Calculated properties

[PBEsol] O-deficient Si-doped monoclinic ZrO₂ (P21/c), 6.25% of cations replaced by Si and 3.12% of O sites vacant without charge compensation, stress-free, one quasi-random Zr30Si2O62 cell (remark: not checked against measurements): shortest edge length of the pseudo-cubic unit cell = 5.146 angstrom, middle pseudocubic lattice parameter = 5.156 angstrom, length of the longest pseudocubic cell edge = 5.335 angstrom
[r2SCAN+rVV10] Ti-doped monoclinic HfO₂ (P21/c) with 6.25% of cation sites substituted, clamped to the polar phase's (001) plane at +3% biaxial strain, in its own lowest orientation, one quasi-random Hf30Ti2O64 cell (remark: not checked against measurements): shortest edge length of the pseudo-cubic unit cell = 5.058 angstrom, middle pseudocubic lattice parameter = 5.148 angstrom, length of the longest pseudocubic cell edge = 5.379 angstrom
[PBEsol] tetragonal (P42/nmc) HfO2 with Al on 3.12% of the cation sites and F on 1.56% of the anion sites, stress-free, one quasi-random Hf31AlO63F cell (remark: not checked against measurements; the tetragonal cell is distorted, and is tetragonal only on average): shortest edge length of the pseudo-cubic unit cell = 5.049 angstrom, middle pseudocubic lattice parameter = 5.071 angstrom, length of the longest pseudocubic cell edge = 5.186 angstrom
[PBEsol] Hf₀.₅Zr₀.₅O₂ in the tetragonal P42/nmc structure with Ga replacing 6.25% of the cations, charge-balanced by vacancies on 1.56% of the O sites, clamped to the polar phase's (111) plane at -3% biaxial strain, in its own lowest orientation, one quasi-random Hf15Zr15Ga2O63 cell (remark: not checked against measurements; the tetragonal cell is distorted, and is tetragonal only on average): shortest edge length of the pseudo-cubic unit cell = 5.076 angstrom, middle pseudocubic lattice parameter = 5.086 angstrom, length of the longest pseudocubic cell edge = 5.255 angstrom
[r2SCAN] P21/c monoclinic phase of ZrO₂ with Y dopants at 6.25% of cation sites and charge-neutralizing O vacancies at 1.56% of sites, clamped to the polar phase's (001) plane at +2% biaxial strain, in its own lowest orientation, one quasi-random Zr30Y2O63 cell (remark: not checked against measurements): shortest edge length of the pseudo-cubic unit cell = 5.189 angstrom, middle pseudocubic lattice parameter = 5.194 angstrom, length of the longest pseudocubic cell edge = 5.401 angstrom
[r2SCAN] Al/P co-doped tetragonal HfO₂ (P42/nmc) with 6.25% Al and 6.25% P on the cation sites, stress-free, one quasi-random Hf28Al2P2O64 cell (remark: not checked against measurements; the tetragonal cell is distorted, and is tetragonal only on average): shortest edge length of the pseudo-cubic unit cell = 5.025 angstrom, middle pseudocubic lattice parameter = 5.058 angstrom, length of the longest pseudocubic cell edge = 5.200 angstrom
[r2SCAN+rVV10] P21/c monoclinic phase of Hf₀.₇₅Zr₀.₂₅O₂ with Ga dopants at 6.25% of cation sites and charge-neutralizing O vacancies at 1.56% of sites, stress-free, one quasi-random Hf23Zr7Ga2O63 cell (remark: not checked against measurements): shortest edge length of the pseudo-cubic unit cell = 5.105 angstrom, middle pseudocubic lattice parameter = 5.156 angstrom, length of the longest pseudocubic cell edge = 5.284 angstrom
[HSE06] O-deficient Ge-doped monoclinic Hf₀.₅Zr₀.₅O₂ (P21/c), 6.25% of cations replaced by Ge and 1.56% of O sites vacant without charge compensation, stress-free, one quasi-random Hf15Zr15Ge2O63 cell (remark: not checked against measurements): shortest edge length of the pseudo-cubic unit cell = 5.126 angstrom, middle pseudocubic lattice parameter = 5.174 angstrom, length of the longest pseudocubic cell edge = 5.324 angstrom